Simulation summary

Task: estimate the r²SCAN+rVV10//rev-vdW-DF2 result for the reaction Al(EtCp)I* → AlI* + (EtCp)* on Al/Ir-terminated IrAl(110) (remark: the same calculation in rev-vdW-DF2 missed its lab check).
Answer: forward barrier Ea,fwd, referenced to the adsorbed reactant 0.38 eV

Task: estimate the optB88-vdW//rev-vdW-DF2 result for Mo(c-CCHCHCHCHCH)* → Mo* + c-CCHCHCHCHCH* on Mo(321) (remark: the same calculation in rev-vdW-DF2 missed its lab check; the barrier may be far too high, as the path may not begin at the reactant's lowest pose).
Answer: forward barrier Ea,fwd, referenced to the adsorbed reactant 1.43 eV